First-principles data

Q: What does DFT-PBEsol give for tetragonal AgCuHgPbTe4 in #82?
A: The cell volume per atom is 31.9 Å³/atom.

Q: What does PBEsol0 give for cubic nickel germanate (Ni2GeO4) in #227 (+1% (001) biaxial strain)?
A: The cell volume per atom is 9.8 Å³/atom.

Q: What does OFR2 give for Sr2Mg2Pt2Si3Ge in C2?
A: The cell volume per atom is 19.3 Å³/atom.

Q: What does optB88-vdW give for TiRhAg2Al8 in P422?
A: The cell volume per atom is 17.9 Å³/atom.

Task: estimate the PET-MAD-S 1.6 (machine-learned potential) result for HfTaNb2Ge2 in I4mm.
Answer: cell volume per atom 17.6 Å³/atom

Task: estimate the hybrid DFT (HSE06) result for Na3Tl2Br5 in C2/m.
Answer: cell volume per atom 32.1 Å³/atom

Task: estimate the DFT (r2SCAN) result for cubic rubidium arsenide (Rb3As) in #225.
Answer: cell volume per atom 37.6 Å³/atom

Task: estimate the revPBE0 result for hexagonal Mg3ZnO4 in #187.
Answer: cell volume per atom 11.3 Å³/atom

Task: estimate the PBEsol+D3(BJ) result for monoclinic Sr4GeTeI2 in #10 (uniaxial [100] strain of +3%).
Answer: cell volume per atom 35.3 Å³/atom

Q: What does r²SCAN+D3(BJ) give for Sc2Pd3Sn2 in R3m?
A: The cell volume per atom is 18.8 Å³/atom.

Task: estimate the BEEF-vdW result for monoclinic ZrS2Br2 in #12 (+2% (001) biaxial strain).
Answer: cell volume per atom 29.8 Å³/atom

Task: estimate the DFT (r2SCAN) result for orthorhombic InAl2As3 in #44 (P = 1 GPa).
Answer: cell volume per atom 24.2 Å³/atom